Simulation summary

## adsorption system of Cr(CO)6 on hydroxylated TiO2(001) (anatase), 4.7 terminal OH nm^-2, molecular adsorbate, areal density 0.78 nm⁻²
r²SCAN+rVV10 results
remark: the real surface's reconstruction is left out
shortest hydrogen bond donated by surface O-H groups, H···O distance: 2.19 Å
largest Cr-C bond length change, adsorbed minus free molecule: 0.011 Å

## amorphous In2O3, O atom (neighbours In at 2.09 Å (which has 6 O), In at 2.15 Å (5 O), In at 2.17 Å (5 O), In at 2.22 Å (6 O)), defect-free, quenched sample 4, 1 eV broadening, energy scale calibrated to ZnO's measured peak
r²SCAN with a full core hole results
remark: such values missed their lab check; a learned potential made the glass
leading-edge position of the O K-edge XAS at σ_abs = 0.25 Mb: 531.60 eV
E_centroid (O K-edge XAS, 528–548 eV): 538.48 eV
energy of the 1st of 3 peaks in the oxygen K-edge X-ray absorption spectrum: 533.1 eV
O K-edge XAS peak position (peak 2 of 3): 535.4 eV
O K-edge absorption peak energy (3rd of 3 peaks): 538.0 eV